According to RPBE//rev-vdW-DF2, H* on Mo(321) with 10.8 pre-adsorbed H* per nm² (slab cell with a surface area of 1.67 nm²) (remark: the same calculation in rev-vdW-DF2 missed its lab check on clean surfaces) has a formation energy (against H2(g)) of -0.25 eV. According to transition-state theory on ωB97M(2)//PBE0-D3(BJ), the gas-phase reaction Hf(nPr)Cl3 → HfHCl3 + propene (remark: not checked against measurements; the saddle lies below the separated products) has a log10 of the high-pressure rate constant in s⁻¹ (200 °C) of -0.3, a log10 of the high-pressure rate constant in s⁻¹ (300 °C) of 2.1 and a log10 of the high-pressure rate constant in s⁻¹ (400 °C) of 3.8. At the TASK on r²SCAN geometries level, InAs (F-43m) with Ge on 3.12% of the As sites (5.6×10²⁰ cm⁻³) (periodic array of neutral dopants, at the undoped r2SCAN+rVV10 lattice, no spin-orbit coupling) (remark: not checked against measurements) shows a Fermi level below the valence band edge of 0.171 eV and a Fermi level below the conduction band edge of 0.805 eV. At the harmonic transition-state theory on RPBE//rev-vdW-DF2 level, the decomposition of surface-bound CH$_4$ to surface-bound CH$_3$ and hydrogen adatom on Rh(211) shows a log10 of the backward rate constant in s⁻¹ (300 °C, per site at unit coverages) of 7.9 and a log10 of the reaction probability per collision from the gas (300 °C) of -6.7. At the scalar-relativistic r²SCAN level, a single gas-phase pair of neutral H and Se atoms (lowest state found, positive when the dipole vector (− to +) points toward Se) shows a dipole moment (0.05 Å apart) of -0.29 D, a dipole moment (0.07 Å apart) of -0.29 D, a dipole moment (0.1 Å apart) of -0.22 D, a dipole moment (0.125 Å apart) of -0.19 D, a dipole moment (0.15 Å apart) of -0.19 D and a dipole moment (0.2 Å apart) of -0.25 D. According to HSE06 hybrid DFT, a Zn–C defect pair (Zn$_\text{Si}$–C$_\text{Si}$) in silicon (charge 0, spin 1, about C3v symmetry, nucleus: Si with 4 Si at 2.36 to 2.37 Å, 3.85 Å from the atom with the most spin, mean of 3 alike) (remark: the isotropic part lacks core polarization) has an isotropic ²⁹Si hyperfine coupling a of -4.34 MHz and an axial ²⁹Si hyperfine coupling b (A∥ = a + 2b) of -1.65 MHz. At the DFT (PBEsol) level, the band of the O-H stretch of OH bonded to Si (one mode per cell) at the reacting site before the step O-H* + SiMe3(NMe2) → O-SiMe3* + HNMe2 on dried a-SiO$_2$ surface (strained, exposed Si, 1.4 free OH nm⁻²) (1.5 nm² per periodic cell) (remark: such values missed their lab check in r2SCAN+rVV10; one small patch, and a learned potential made the glass) shows a harmonic wavenumber of 3744 cm-1. According to transition-state theory on optB88-vdW//r²SCAN+rVV10, the reaction [C4H10O3P]H* + Hf(OtBu)4 → [C4H10O3P]Hf(OtBu)3* + tBuOH (Hf(OtBu)4 = tetrakis(tert-butoxo)hafnium) at a full inhibitor layer of butylphosphonic acid (bound by BuPO3H2 + OH* → PC4H10O3* + H2O; 3.3 per nm²) on a-HfO$_2$ with an OH site density of 6.7 sites/nm² (cell footprint 1.19 nm², gas pressure set to 10 Pa) (remark: not checked against measurements; one patch of a glass that a learned potential made; with estimated vibrations) has a log10 of the reverse rate constant in s⁻¹ (250 °C) of 10.9, a Arrhenius activation energy of desorption of the gaseous product (250 °C) of 0.39 eV, a log10 of the rate constant of desorption of the gaseous product in s⁻¹ (250 °C) of 12.0 and a log10 of the reaction probability per collision (250 °C) of -11.7.